Calculated properties

| compound | space group | system | functional | remark | result |
|---|---|---|---|---|---|
| Si-III | - | Rh$_\text{Si}$ defect, substituted fraction x = 1/64 | PBEsol | doubtful | ΔE$_{sub}$ -0.66 eV |
| Y$_{5}$Hf$_{3}$N$_{8}$ | R$\bar{3}$m, #166 | neutral V$_\text{Y}$ defect (site 1 of 3), 32-atom supercell, elemental reference states | r2SCAN | - | energy of formation 4.61 eV |